Computed values

Fe3Al2 (space group Fdd2); PBEsol; lattice parameter a: 8.556 Å; cell length b: 12.26 Å; c-axis lattice parameter: 4.605 Å; ρ: 6.094 g/cm^3; mean distance to the closest neighbouring atom: 2.435 Å; d_min(Al–first shell): 2.459 Å